First-principles data

## Ba3Au2 (R-3), +2% biaxial strain in the (0001) plane, other dimensions held
PBE+D3 results
DOS within ~0.4 eV of E_F: 0.788 states/eV per atom

## intermetallic RbAg4In6 (No. 187), at 2 GPa
DFT (LDA) results
DOS within ~0.4 eV of E_F: 0.322 states/eV per atom

## Ti4NiP (P4/mcc), +1.5% biaxial strain in the (100) plane
revPBE results
DOS within ~0.4 eV of E_F: 1.030 states/eV per atom

## NbSeTe (P3m1)
DFT (r2SCAN) results
remark: doubtful
DOS within ~0.4 eV of E_F: 0.764 states/eV per atom

## antiperovskite ZnCo3N, no spin
DFT (r2SCAN) results
DOS within ~0.4 eV of E_F: 1.150 states/eV per atom

## hafnium tantalum carbide Hf6TaC7 (No. 166)
PW91 results
DOS within ~0.4 eV of E_F: 0.191 states/eV per atom

## niobium titanium oxide NbTi3O8 (No. 25), +3% biaxial strain in the (100) plane
DFT-PBEsol results
DOS within ~0.4 eV of E_F: 0.499 states/eV per atom
strain-induced change in total energy: 18.47 meV per atom
average in-plane normal stress (+ tensile, − compressive): 5.560 GPa

## Zr6CN5 (No. 164)
WC results
DOS within ~0.4 eV of E_F: 0.299 states/eV per atom

## MoW3Se2Te6 (No. 6), -4.5% biaxial strain in the (001) plane, other dimensions held
r2SCAN+D3(BJ) results
DOS within ~0.4 eV of E_F: 0.252 states/eV per atom
strain-induced change in total energy: 70.62 meV per atom
average in-plane normal stress (+ tensile, − compressive): -11.18 GPa

## Ga2ScB3As6 (P3m1)
PW91 results
remark: doubtful
DOS within ~0.4 eV of E_F: 0.177 states/eV per atom

## PbSi5C5Sn (No. 8), on the lattice of GeSi5C5Sn
PW91 results
DOS within ~0.4 eV of E_F: 0.176 states/eV per atom

## ordered Hf0.375Ti0.625N (No. 123)
BLYP results
DOS within ~0.4 eV of E_F: 0.439 states/eV per atom